Simulation summary

Calculations on a neutral Pd vacancy (site 4 of 5) in AgPd14Sc (space group No. 123) (supercell size: 32 atoms, reference: pure elements) with hybrid DFT (HSE06) (remark: doubtful: it includes the strain energy of another functional's geometry) yield an E_form of 1.2 eV.